DFT results

CaO, external pressure of 8 GPa by HSE06+BSE → E_B of the lowest-lying direct exciton 0.464 eV, RI at 589 nm (incl. excitons) 2.039; vs measured: CaO (cubic, Fm-3m) at ambient pressure: refractive index 1.838 (at 589 nm, 298 K)
Li2ZrCl6 (R-3) by HSE06+BSE → E_B of the lowest-lying direct exciton 1.696 eV, energy of the lowest optically active exciton 3.581 eV, RI at 589 nm (incl. excitons) 2.009
TeO2 (C2), +3% biaxial strain parallel to (100), zero out-of-plane strain by HSE06+BSE → E_B of the lowest-lying direct exciton 0.456 eV, energy of the lowest optically active exciton 3.958 eV, RI at 589 nm (incl. excitons) 2.357; vs measured: unstrained TeO2 (P41212): refractive index 2.35
YNbO4 (I4_1/amd), +3% shear deformation between [100] and [001] by HSE06+BSE → E_B of the lowest-lying direct exciton 0.829 eV, energy of the lowest optically active exciton 5.030 eV, RI at 589 nm (incl. excitons) 2.054
CaZrH6 (Fm-3m) by G0W0+BSE → E_B of the lowest-lying direct exciton 2.155 eV, energy of the lowest optically active exciton 3.307 eV, RI at 589 nm (incl. excitons) 1.822
CuBC4N4 (P-43m) by G0W0+BSE → E_B of the lowest-lying direct exciton 1.561 eV, energy of the lowest optically active exciton 3.807 eV, RI at 589 nm (incl. excitons) 1.909
CaBi2HfO6 (R3) by HSE06+BSE → E_B of the lowest-lying direct exciton 0.477 eV, energy of the lowest optically active exciton 4.024 eV, RI at 589 nm (incl. excitons) 2.359
MgZrTiO5 (Cmc2_1), external pressure of 8 GPa by HSE06+BSE → E_B of the lowest-lying direct exciton 0.980 eV, energy of the lowest optically active exciton 4.209 eV, RI at 589 nm (incl. excitons) 2.146
LiNO3 (R32) by HSE06+BSE → E_B of the lowest-lying direct exciton 4.303 eV, energy of the lowest optically active exciton 4.555 eV
BaRa2PbF8 (P4/mmm) by HSE06+BSE → E_B of the lowest-lying direct exciton 1.474 eV, energy of the lowest optically active exciton 5.493 eV, RI at 589 nm (incl. excitons) 1.731
Lu2CrO6 (I-42m) by HSE06+BSE (remark: doubtful) → E_B of the lowest-lying direct exciton 1.670 eV, energy of the lowest optically active exciton 2.614 eV
Al2SeSBr2 (P-1) by HSE06+BSE → E_B of the lowest-lying direct exciton 0.692 eV, RI at 589 nm (incl. excitons) 2.121
TiSnS4 (I-4) by G0W0+BSE → E_B of the lowest-lying direct exciton 0.359 eV, energy of the lowest optically active exciton 2.553 eV
MgZnC2N4 (R-3m), (2+2) SL by HSE06+BSE → E_B of the lowest-lying direct exciton 0.738 eV, RI at 589 nm (incl. excitons) 2.027
α-quartz SiO2, external pressure of 12 GPa by HSE06+BSE → E_B of the lowest-lying direct exciton 0.912 eV, energy of the lowest optically active exciton 7.738 eV, RI at 589 nm (incl. excitons) 1.675; vs measured: SiO2 (quartz, P3121) at ambient pressure: refractive index 1.553 (at 589.3 nm, 293 K); SiO2 (α-quartz, P3121) at ambient pressure: exciton binding energy 0.6 eV (single crystal, approximate, absorption edge minus first exciton peak)
RbO2Cl (Cmcm), +3.6% shear strain between [001] and [100] by HSE06+BSE → E_B of the lowest-lying direct exciton 3.400 eV, energy of the lowest optically active exciton 3.876 eV